formula, space group, system, functional, result
Sr2RuCuZn6, "C2/m, No. 12", under biaxial strain of +3% in the (001) plane, BEEF-vdW, "density of states within about 0.2 eV of the Fermi level 0.440 states/eV per atom; energy relative to the unstrained cell 5.462 meV/atom; mean in-plane stress, positive in tension 1.238 GPa"
CoPtPd2Si5, "P3m1, No. 156", +1.5% uniaxial deformation along [0001], r2SCAN meta-GGA, "density of states within about 0.2 eV of the Fermi level 0.341 states/eV per atom; energy relative to the unstrained cell 1.264 meV/atom; uniaxial stress, positive in tension 1.722 GPa"
SmScP2, "R-3m, No. 166", -, r2SCAN meta-GGA, density of states within about 0.2 eV of the Fermi level 0.745 states/eV per atom; mean Fermi velocity 1.661 10⁵ m/s; spin polarisation near the Fermi level 81.85 %; largest spin moment on one atom 5.055 μB
Fe3Co2, "P-3m1, No. 164", under biaxial strain of -4.5% in the (0001) plane, PBEsol+SOC, "density of states within about 0.2 eV of the Fermi level 0.717 states/eV per atom; largest spin moment on one atom 2.686 μB; largest orbital moment on one atom, in size 0.058 μB"